Within PBEsol, IrPt5Pd4Si5 (C2) (middle pair) (remark: doubtful: the cells may differ in a second way, such as a distortion that only some of them made, so their differences needn't come from the stated change) is found to have an interaction energy of the pair (negative for attraction) of 0.034 eV. Within HSE06, Y4Ru6SiGe9 (P-1) (close pair) (remark: doubtful: it includes the strain energy of another functional's geometry) is found to have an interaction energy of the pair (negative for attraction) of -0.015 eV. Within PBEsol, CdMo11Ir4 (#71) (close pair) (remark: doubtful) is found to have an interaction energy of the pair (negative for attraction) of -0.682 eV. Within vdW-DF-cx, In3Si3PTe8 (#1) (close pair) (remark: doubtful: it includes the strain energy of another functional's geometry) is found to have an interaction energy of the pair (negative for attraction) of 0.064 eV.